Calculated properties

| Compound | Space group | Method | Result |
|---|---|---|---|
| CsNb6S8 | P-3 | r²SCAN | Nb 4d contribution to N(E<sub>F</sub>) in states per eV per Nb atom 0.27; S 3p contribution to N(E<sub>F</sub>) in states per eV per S atom 0.042 |
| Tm<sub>5</sub>Ru<sub>2</sub> | No. 15 | r²SCAN | Tm 5d contribution to N(E<sub>F</sub>) in states per eV per Tm atom 0.68; Ru 4d contribution to N(E<sub>F</sub>) in states per eV per Ru atom 0.29 |
| Sc6InAl3 | P21/m | r²SCAN | Sc 3d contribution to N(E<sub>F</sub>) in states per eV per Sc atom 0.95; In 5s contribution to N(E<sub>F</sub>) in states per eV per In atom 0.014; In 5p contribution to N(E<sub>F</sub>) in states per eV per In atom 0.19; Al 3p contribution to N(E<sub>F</sub>) in states per eV per Al atom 0.23 |
| NbPd4Au | C2/m | r²SCAN | Nb 4d contribution to N(E<sub>F</sub>) in states per eV per Nb atom 1.89; Pd 4d contribution to N(E<sub>F</sub>) in states per eV per Pd atom 0.40; Au 5d contribution to N(E<sub>F</sub>) in states per eV per Au atom 0.25 |
| Mn<sub>2</sub>FeSnN | No. 123 | r²SCAN | Mn 3d contribution to N(E<sub>F</sub>) in states per eV per Mn atom 0.37; Fe 3d contribution to N(E<sub>F</sub>) in states per eV per Fe atom 0.57; Sn 5s contribution to N(E<sub>F</sub>) in states per eV per Sn atom 0.013; Sn 5p contribution to N(E<sub>F</sub>) in states per eV per Sn atom 0.21; N 2p contribution to N(E<sub>F</sub>) in states per eV per N atom 0.077 |
| ScTi<sub>2</sub>N<sub>3</sub> | No. 71 | r²SCAN | Sc 3d contribution to N(E<sub>F</sub>) in states per eV per Sc atom 0.21; Ti 3d contribution to N(E<sub>F</sub>) in states per eV per Ti atom 0.76; N 2p contribution to N(E<sub>F</sub>) in states per eV per N atom 0.095 |
| Zr<sub>3</sub>AuC<sub>2</sub> | No. 194 | r²SCAN | Zr 4d contribution to N(E<sub>F</sub>) in states per eV per Zr atom 0.67; Au 5d contribution to N(E<sub>F</sub>) in states per eV per Au atom 0.096; C 2p contribution to N(E<sub>F</sub>) in states per eV per C atom 0.12 |
| V<sub>3</sub>Al<sub>7</sub> | No. 12 | r²SCAN | V 3d contribution to N(E<sub>F</sub>) in states per eV per V atom 1.06; Al 3p contribution to N(E<sub>F</sub>) in states per eV per Al atom 0.13 |
| Y<sub>3</sub>ZrIn<sub>4</sub> | No. 123 | r²SCAN | Y 4d contribution to N(E<sub>F</sub>) in states per eV per Y atom 0.53; Zr 4d contribution to N(E<sub>F</sub>) in states per eV per Zr atom 0.89; In 5s contribution to N(E<sub>F</sub>) in states per eV per In atom 0.049; In 5p contribution to N(E<sub>F</sub>) in states per eV per In atom 0.18 |
| Y<sub>5</sub>P<sub>4</sub>S | No. 87 | r²SCAN | Y 4d contribution to N(E<sub>F</sub>) in states per eV per Y atom 0.28; P 3p contribution to N(E<sub>F</sub>) in states per eV per P atom 0.062; S 3p contribution to N(E<sub>F</sub>) in states per eV per S atom 0.037 |
| MgMnAu<sub>2</sub> | No. 123 | r²SCAN | Mn 3d contribution to N(E<sub>F</sub>) in states per eV per Mn atom 0.30; Au 5d contribution to N(E<sub>F</sub>) in states per eV per Au atom 0.052 |
| La<sub>4</sub>PtAu<sub>3</sub> | No. 25 | r²SCAN | La 5d contribution to N(E<sub>F</sub>) in states per eV per La atom 1.06; La 4f contribution to N(E<sub>F</sub>) in states per eV per La atom 0.11; Pt 5d contribution to N(E<sub>F</sub>) in states per eV per Pt atom 0.11; Au 5d contribution to N(E<sub>F</sub>) in states per eV per Au atom 0.052 |
| NiAl<sub>12</sub> | No. 204 | r²SCAN | Ni 3d contribution to N(E<sub>F</sub>) in states per eV per Ni atom 0.66; Al 3p contribution to N(E<sub>F</sub>) in states per eV per Al atom 0.26 |
| SrCa<sub>2</sub>InN | No. 123 | r2SCAN+rVV10 | Sr 4d contribution to N(E<sub>F</sub>) in states per eV per Sr atom 0.40; Ca 3d contribution to N(E<sub>F</sub>) in states per eV per Ca atom 0.24; In 5s contribution to N(E<sub>F</sub>) in states per eV per In atom 0.017; In 5p contribution to N(E<sub>F</sub>) in states per eV per In atom 1.04; N 2p contribution to N(E<sub>F</sub>) in states per eV per N atom 0.18 |
| Zr<sub>2</sub>Ru<sub>6</sub>C | No. 225 | r²SCAN | Zr 4d contribution to N(E<sub>F</sub>) in states per eV per Zr atom 0.36; Ru 4d contribution to N(E<sub>F</sub>) in states per eV per Ru atom 0.77; C 2p contribution to N(E<sub>F</sub>) in states per eV per C atom 0.13 |
| CaAg<sub>2</sub>ZnIn | No. 44 | r²SCAN | Ca 3d contribution to N(E<sub>F</sub>) in states per eV per Ca atom 0.45; Ag 4d contribution to N(E<sub>F</sub>) in states per eV per Ag atom 0.044; Zn 3d contribution to N(E<sub>F</sub>) in states per eV per Zn atom 0.008; In 5s contribution to N(E<sub>F</sub>) in states per eV per In atom 0.077; In 5p contribution to N(E<sub>F</sub>) in states per eV per In atom 0.65 |
| Ni3Cu2Ge2 | R-3m | r²SCAN | Ni 3d contribution to N(E<sub>F</sub>) in states per eV per Ni atom 0.52; Cu 3d contribution to N(E<sub>F</sub>) in states per eV per Cu atom 0.14; Ge 4s contribution to N(E<sub>F</sub>) in states per eV per Ge atom 0.059; Ge 4p contribution to N(E<sub>F</sub>) in states per eV per Ge atom 0.39 |
| Ti<sub>4</sub>Sb<sub>2</sub>N | No. 55 | r²SCAN | Ti 3d contribution to N(E<sub>F</sub>) in states per eV per Ti atom 0.96; Sb 5s contribution to N(E<sub>F</sub>) in states per eV per Sb atom 0.017; Sb 5p contribution to N(E<sub>F</sub>) in states per eV per Sb atom 0.12; N 2p contribution to N(E<sub>F</sub>) in states per eV per N atom 0.042 |
| Ca<sub>2</sub>Rh<sub>3</sub>Si | No. 166 | r²SCAN | Ca 3d contribution to N(E<sub>F</sub>) in states per eV per Ca atom 0.14; Rh 4d contribution to N(E<sub>F</sub>) in states per eV per Rh atom 0.51; Si 3p contribution to N(E<sub>F</sub>) in states per eV per Si atom 0.35 |
| Sr<sub>2</sub>FeHfO<sub>6</sub> | No. 225 | r2SCAN+U | Sr 4d contribution to N(E<sub>F</sub>) in states per eV per Sr atom 0.002; Fe 3d contribution to N(E<sub>F</sub>) in states per eV per Fe atom 0.28; Hf 5d contribution to N(E<sub>F</sub>) in states per eV per Hf atom 0.034; O 2p contribution to N(E<sub>F</sub>) in states per eV per O atom 0.15 |
| Mo<sub>4</sub>Cr | No. 87 | r²SCAN | Mo 4d contribution to N(E<sub>F</sub>) in states per eV per Mo atom 0.30; Cr 3d contribution to N(E<sub>F</sub>) in states per eV per Cr atom 0.46 |
| Ti<sub>4</sub>MnAl<sub>3</sub> | No. 123 | r²SCAN | Ti 3d contribution to N(E<sub>F</sub>) in states per eV per Ti atom 1.18; Mn 3d contribution to N(E<sub>F</sub>) in states per eV per Mn atom 0.31; Al 3p contribution to N(E<sub>F</sub>) in states per eV per Al atom 0.20 |
| CrPd<sub>12</sub>Cu<sub>6</sub> | No. 148 | r²SCAN | Cr 3d contribution to N(E<sub>F</sub>) in states per eV per Cr atom 2.19; Pd 4d contribution to N(E<sub>F</sub>) in states per eV per Pd atom 1.16; Cu 3d contribution to N(E<sub>F</sub>) in states per eV per Cu atom 0.31 |
| CaYRhPt | No. 99 | r²SCAN | Ca 3d contribution to N(E<sub>F</sub>) in states per eV per Ca atom 0.12; Y 4d contribution to N(E<sub>F</sub>) in states per eV per Y atom 0.35; Rh 4d contribution to N(E<sub>F</sub>) in states per eV per Rh atom 0.26; Pt 5d contribution to N(E<sub>F</sub>) in states per eV per Pt atom 0.11 |